First-principles data

* the reaction Al(CH3CH(CH2)CH3)2(hfac)* → Al(CH3CH(CH2)CH3)(hfac)* + CH3CH(CH2)CH3* on Al/Cu-terminated θ-CuAl2(101), hfac: hexafluoroacetylacetonate: harmonic transition-state theory on RPBE//rev-vdW-DF2 (remark: the surface itself rearranges; the barrier may be far too high, as the top wasn't joined to the reactant; no saddle, as the path falls straight to the products; further bonds break past the saddle; the reactant is unbound in this method, so this means little) log10(kf/s⁻¹) at 200 °C 9.6, log10(kf/s⁻¹) at 300 °C 10.2, log10(kf/s⁻¹) at 400 °C 10.6
* c-BN, (C_B + C_B) complex, charge -1, spin 1/2, about C1 symmetry, nucleus: N with 3 B at 1.47 to 1.49 Å, 1.95 Å from the atom with the most spin: PBEsol on HSE06 geometries (remark: this charge is never the stable one) a_iso(¹⁴N) 70.4 MHz, ¹⁴N dipolar HFCC A_dip (A∥ = A_iso + 2A_dip) 13.4 MHz, CQ(¹⁴N) -1.16 MHz, Voronoi atomic spin population ρ 0.238 electrons
* Au (Fm-3m), P on Au's site at the intrinsic stacking fault on (111): r²SCAN (VASP) Q_Bader(P), site nearest the fault plane 0.1 e, distance from P on the site closest to the fault plane to its nearest Au neighbor 2.463 Å, off-center displacement of P at the site closest to the fault plane 0.69 Å, phosphorus Bader net charge away from the fault (bulk-like site) 0.1 e, distance from P to its nearest Au neighbor in the bulk-like region far from the fault 2.519 Å, distance of the P atom from its ideal site in the bulk-like region far from the fault 0.61 Å
* amorphous HfO₂ sandwiched between TaN(001) electrodes with 4.8 additional O atoms/nm², added O atom (bonded to 1 Hf at 2.07 Å and 4 Ta at 2.16 to 2.64 Å; 0.9 Å outside the electrode's outer plane) at O on N's site (0.9 Å outside the electrode's outer plane) in a stack: r²SCAN ΔSCF (remark: atoms' shifts narrowly missed their lab check; one small model of the interface; the stack has a lower, rebuilt form; the oxide's binding energies are probably too high) O 1s BE (vs. EF, calibrated to one measured line) 531.07 eV
* indium substituted for aluminum near the interface of amorphous Al₂O₃ with the (001) face of bixbyite In₂O₃, 0.9 Å into the amorphous Al2O3 from interface 1, at a site bonded to 4 O: HISS (remark: one site in one model; shallow levels aren't counted) equilibrium charge state at any Fermi energy within the band gap of bixbyite-phase In₂O₃ 0.00 e
* Hf_Zr in a-Ni₅₀Zr₅₀, mean over sites: PBEsol on r²SCAN geometries (remark: not checked against measurements; a learned potential made the glass; only 2 sites gave a value) site-substitution energy against elemental bulk Hf and Zr -0.04 eV
* amorphous SiO2 with 4.1 OH per nm², band of the twist of CH2 bonded to C and N (the lower in wavenumber of 2 such; one mode per cell) at the reacting site after the step O-H* + SiMe3(NEt2) → O-SiMe2(NEt2)* + CH4, 1.5 nm² cell: DFT-PBEsol (remark: not checked against measurements; one small patch, and a learned potential made the glass; the product may have lower forms; rough, from few k-points) absolute IR intensity A per cell (E ∥ surface, both directions summed) 10 km/mol
* bilayer of a-Al₂O₃ on top of a-InGaZn₄O₇, O vacancy with added N (charge -1; 2.1 Å into the amorphous InGaZn4O7 from the interface; nearest its centre are N at 0.0 Å, Zn at 1.9 Å and Zn at 1.9 Å) in a stack: PBEsol on HSE06 geometries (remark: atoms' shifts narrowly missed their lab check; one small model of the interface) change in O 1s binding energy on introducing the defect (initial-state model, 2-atom average at 3.4 Å from the defect centre) -0.29 eV, O 1s ΔBE due to the defect (initial state, single atom, r = 3.5 Å from the defect centre) -0.30 eV, Al 2p ΔBE due to the defect (initial state, single atom, r = 3.6 Å from the defect centre) -0.18 eV, defect-induced O 1s BE shift without final-state effects (one atom 3.6 Å from the defect center, lower signed value of the 2 site types there) -0.33 eV, defect-induced chemical shift of the oxygen 1s binding energy (initial state, one atom, higher-valued of 2 environments at 3.6 Å from the defect centre) -0.24 eV
* TiC (titanium carbide) (No. 225), Ca diffusion via vacancies, on Ti's site, paired with a vacancy of Ti: DFT-r2SCAN (remark: not checked against measurements) solute–vacancy binding energy (positive = attractive) 1.72 eV
* bare bixbyite Y2O3(111), recoil ejection of O from the surface, kick 25° from the outward normal at a random open azimuth to the O atom, which has 3 O-Y bonds to the surface and is outermost, 1.94 nm² cell at 0 K: HSE06 on r²SCAN geometries (remark: not checked against measurements) vertical dissociation energy for removing a neutral oxygen atom at fixed geometry 9.27 eV
* hydroxylated α-Al2O3(0001), with 15.3 bridging OH per nm², reaction O-H* + O-GaMe2* → (O)2GaMe* + CH4 (later ligand exchange; following O-H* + GaMe3 → O-GaMe2* + CH4; the grafted Ga is bonded to one O and one OH of the surface), 1.37 nm² cell: rev-vdW-DF2//r²SCAN+rVV10 (remark: not checked against measurements) ΔE_rxn (separated products, best site found) -0.79 eV
* Co_6 on TiN(111) terminated by a complete O layer in the sites of the next N layer, with one-third of the O atoms carrying H, lowest flat-lying form: r²SCAN+rVV10 (remark: an idealized termination; the flat form isn't level) shortest Co-Co distance in the cluster 2.23 Å, nearest-neighbor distance to a surface O atom 1.90 Å, cluster net charge from Bader analysis 1.08 e, net Hirshfeld spin moment of the cluster 13.0 μ_B, adhesion energy of the cluster to the support, without cluster relaxation energy (positive = attractive) 4.47 eV
* Pd_Cu in a-Cu₅₀Ta₅₀, mean over sites: DFT-r2SCAN (remark: not checked against measurements; a learned potential made the glass; only 2 sites gave a value; sites were chosen for an easy hop of the host's atom) binding energy to a neighboring Cu vacancy (positive = attractive) 0.04 eV, Em into a neighbouring V_Cu 0.70 eV
* amorphous In-Ga mixed oxide with a molar In-to-Ga ratio of 2:1, In atom (neighbours O at 2.12, 2.13, 2.20, 2.29, 2.31 and 2.46 Å; nearest metal Ga at 3.15 Å; 2.14 Å from the defect) at an O vacancy (charge +1; the missing O was bonded to 2 In and 1 Ga; nearest metals Ga at 1.8 Å, In at 2.1 Å, In at 2.3 Å, In at 3.2 Å and Ga at 3.3 Å): LAK on r²SCAN geometries (remark: a learned potential made the glass; the structure isn't a minimum in HSE06; it may ionize in a larger cell; this form is never the stable one in HSE06) integrated s spin density within the atom's PAW sphere 0.023 electrons, p spin population ρp inside the atom's PAW sphere 0.016 electrons, spin-up minus spin-down d occupation in the atom's PAW sphere 0.004 electrons
* a-In–Ga–Zn–O with cation ratio In:Ga:Zn = 1:2:1, Ga atom (bonded to 4 O; to 5 O without the defect; 2.60 Å from the defect) at an O vacancy (charge +2; the missing O was bonded to 2 Ga and 1 Zn; nearest metals Ga at 1.9 Å, Zn at 2.3 Å, Ga at 2.6 Å, Zn at 3.2 Å and Zn at 3.2 Å): DFT-r2SCAN (remark: such values missed their lab check; a learned potential made the glass; the sign means little, as η is near 1) C_Q(⁷¹Ga) 20.9 MHz, η (EFG) 0.94
* B₂H₆ on hydroxylated wz-ZnO(0001) with 5.6 nm⁻² bridging OH, coverage 0.92 per nm², reacted: 1 of its B on 1 O, 1 of its H on 1 Zn, rearranged, and in the adsorbate 1 B-H bond opened, and in the surface 4 Zn-O bonds opened: ωB97M-V//r²SCAN+rVV10 (remark: not checked against measurements; the slab has an unscreened polarization field; other products may be lower) reactive adsorption energy from the gas (negative if exothermic) -1.47 eV